Simulation summary

| Compound | System | Method | Remark | Result |
|---|---|---|---|---|
| the reaction Co(iPr-dad)2* → Co(CH3CH(CH3)NCHCHNC(CH3)CH3)(iPr-dad)* + H* on Al/Co-terminated CoAl(110) | iPr-dad: 1,4-diisopropyl-1,4-diazabutadiene | optB88-vdW//rev-vdW-DF2 | the same calculation in rev-vdW-DF2 missed its lab check; the program warned about an electronic state | activation barrier from the adsorbed reactant 0.22 eV; energy of the transition state relative to the gas-phase reactant -1.85 eV |
| the reaction AlH2I* → AlHI* + H* on Al/Rh-terminated RhAl(110) | - | r2SCAN+rVV10//rev-vdW-DF2 | the same calculation in rev-vdW-DF2 missed its lab check; a bond is so stretched that an adsorbate may be little more than its pieces | activation barrier from the adsorbed reactant 0.01 eV |
| the reaction CH3I* → CH3* + I* on Si-terminated CoSi2(111) | - | r2SCAN+rVV10//rev-vdW-DF2 | the same calculation in rev-vdW-DF2 missed its lab check | activation barrier from the adsorbed reactant 0.77 eV; energy of the transition state relative to the gas-phase reactant 0.11 eV |
| the reaction CHCHCC* → CHCHC* + C* on Mo/N-terminated β-Mo2N(001) | - | rev-vdW-DF2 | this method missed its lab check; a much lower path may exist | activation barrier from the adsorbed reactant 1.24 eV |
| dissociation step CH(a) → C(a) + H(a) on Rh(111) with a pre-existing adlayer of 6.0 I atoms per nm² | 1.01 nm² surface supercell | r2SCAN+rVV10//rev-vdW-DF2 | the same calculation in rev-vdW-DF2 missed its lab check on clean surfaces' barriers; the slab's lower magnetic state isn't used | activation barrier from the adsorbed reactant 1.38 eV; reverse activation barrier from the separately adsorbed products 0.75 eV; energy of the transition state less that on the clean surface, both relative to the gas 0.96 eV |
| *HCOO → *HCO + *O over Mo(321) | - | RPBE//rev-vdW-DF2 | - | activation barrier from the adsorbed reactant 0.86 eV |
| reaction Nb(N(CH3)2)* → Nb(CH3NCH2)* + H* on Si-terminated NbSi2(10-12) | - | rev-vdW-DF2 | this method missed its lab check; the barrier may be too low, as DFT didn't follow the whole path | activation barrier from the adsorbed reactant 1.00 eV |
| CH<sub>2</sub>NH* dissociation to CHNH* + H* over Si-terminated TiSi(210) (lattice constants b < c < a) | - | rev-vdW-DF2 | this method missed its lab check | activation barrier from the adsorbed reactant 0.66 eV; energy of the transition state relative to the gas-phase reactant -1.04 eV |
| C<sub>2</sub>H<sub>4</sub>* → CH<sub>2</sub>CH* + H* on the Si-terminated (10-11) surface of hexagonal MoSi<sub>2</sub> | - | optB88-vdW//rev-vdW-DF2 | the same calculation in rev-vdW-DF2 missed its lab check | activation barrier from the adsorbed reactant 0.80 eV; energy of the transition state relative to the gas-phase reactant -0.58 eV |
| AlH<sub>2</sub>(CH<sub>3</sub>)(ads) → AlH(CH<sub>3</sub>)(ads) + H(ads) on IrAl(110) with mixed Al/Ir termination | - | optB88-vdW//rev-vdW-DF2 | the same calculation in rev-vdW-DF2 missed its lab check; a bond is so stretched that an adsorbate may be little more than its pieces | activation barrier from the adsorbed reactant 0.14 eV |
| loss of one H atom from adsorbed Ru(OH) to the surface, forming RuO* and H*, on Al-terminated RuAl(100) | - | optB88-vdW//rev-vdW-DF2 | the same calculation in rev-vdW-DF2 missed its lab check | activation barrier from the adsorbed reactant 1.08 eV |
| acetylacetonate transfer from adsorbed Al(acac) to the Ir(111) surface to leave a bare Al adatom | acac: acetylacetonate | optB88-vdW//rev-vdW-DF2 | the same calculation in rev-vdW-DF2 missed its lab check; DFT didn't follow the whole path | activation barrier from the adsorbed reactant 2.15 eV |
| *RuO<sub>3</sub> → *RuO<sub>2</sub> + *O over Ru(0001) | - | rev-vdW-DF2 | this method missed its lab check; the saddle has no imaginary mode on a rigid slab | activation barrier from the adsorbed reactant 0.35 eV; energy of the transition state relative to the gas-phase reactant -4.58 eV |
| RuH(PF<sub>3</sub>)<sub>3</sub>* → Ru(PF<sub>3</sub>)<sub>3</sub>* + H* on Ru/Si-terminated RuSi(110) with the CsCl structure | - | RPBE//rev-vdW-DF2 | - | activation barrier from the adsorbed reactant 1.00 eV |
| cyclo[C(CCH<sub>3</sub>)CCCHCH]_ads → cyclo[C(CCH<sub>2</sub>)CCCHCH]_ads + H_ads at the Ni/Si-terminated NiSi(111) surface | - | optB88-vdW//rev-vdW-DF2 | the same calculation in rev-vdW-DF2 missed its lab check | activation barrier from the adsorbed reactant 0.90 eV |
| reaction tmeda* → CH3N(CH3)CH2CHN(CH3)CH3* + H* on Al/Ni-terminated NiAl(110) | tmeda: tetramethylethylenediamine | optB88-vdW//rev-vdW-DF2 | the same calculation in rev-vdW-DF2 missed its lab check | activation barrier from the adsorbed reactant 1.29 eV; energy of the transition state relative to the gas-phase reactant -0.28 eV |
| the reaction Sc(CH3C(O)CHC(CH2)O)* → Sc* + CH3C(O)CHC(CH2)O* on Al/Sc-terminated Al3Sc(111) | - | rev-vdW-DF2 | this method missed its lab check; the saddle has no imaginary mode on a rigid slab; DFT didn't follow the whole path | activation barrier from the adsorbed reactant 1.90 eV |
| *CH<sub>3</sub>C(CH<sub>2</sub>)N → *CH<sub>3</sub>C(CH)N + *H over W(110) | - | RPBE//rev-vdW-DF2 | - | activation barrier from the adsorbed reactant 0.37 eV |
| the reaction CH4* → CH3* + H* on Ni(111) | - | r2SCAN+rVV10//rev-vdW-DF2 | the same calculation in rev-vdW-DF2 missed its lab check | activation barrier from the adsorbed reactant 0.84 eV; energy of the transition state relative to the gas-phase reactant 0.68 eV |
| Ti(NH<sub>2</sub>)Br<sub>2</sub>(ads) → Ti(NH)Br<sub>2</sub>(ads) + H(ads) on TiN(100) with mixed N/Ti termination | - | rev-vdW-DF2 | this method missed its lab check | activation barrier from the adsorbed reactant 0.98 eV |
| the reaction BC* → B* + C* on Si-terminated IrSi(011) (axes b < a < c) | - | rev-vdW-DF2 | this method missed its lab check; the surface itself rearranges | activation barrier from the adsorbed reactant 1.56 eV |
| loss of one H atom from adsorbed CH<sub>3</sub>CHCH to the surface, forming CH<sub>2</sub>CHCH* and H*, on Si-terminated TaSi<sub>2</sub>(10-12) | - | RPBE//rev-vdW-DF2 | - | activation barrier from the adsorbed reactant 1.64 eV |
| the reaction ZrCp2* → Zr(Cp)* + (Cp)* on Si-terminated ZrSi2(021) (axes c < a < b) | - | r2SCAN+rVV10//rev-vdW-DF2 | the same calculation in rev-vdW-DF2 missed its lab check; DFT didn't follow the whole path | activation barrier from the adsorbed reactant 1.28 eV |
| SiH<sub>3</sub> loss from the ring (cyclo[CH(SiH<sub>3</sub>)CHCHCHCH]* → (Cp)* + SiH<sub>3</sub>*) on the Si-terminated (011) face of PtSi with axes b < a < c | - | RPBE//rev-vdW-DF2 | - | activation barrier from the adsorbed reactant 1.56 eV; energy of the transition state relative to the gas-phase reactant 0.61 eV |